Simulation summary

hybrid DFT (HSE06) predicts that the potassium tantalum selenide K3TaSe4 (Pnma) has a calculated least direct gap of 3.05 eV.

hybrid DFT (HSE06) predicts that silver tantalate (AgTaO3) (R-3c) has a calculated least direct gap of 3.50 eV.

hybrid DFT (HSE06) predicts that the sodium vanadium tungsten oxide NaVWO6 (R3) has a calculated least direct gap of 3.48 eV.

hybrid DFT (HSE06) gives titanium oxide sulfate (TiO(SO4)) (Pnma) a calculated least direct gap of 4.96 eV.

r2SCAN+rVV10 predicts that HgF2·H2O (Cm) has a calculated least direct gap of 2.28 eV.

hybrid DFT (HSE06) gives the calcium tin selenide CaSnSe2 (R-3m) a calculated least direct gap of 1.45 eV, a density of 4.84 g/cm³ and an energy above competing phases of 68 meV/atom.

optB86b-vdW gives Bi2Po2Te (R-3m) a calculated least direct gap of 0.40 eV.

hybrid DFT (HSE06) gives Sb12B2O21 (P1) a calculated least direct gap of 3.39 eV.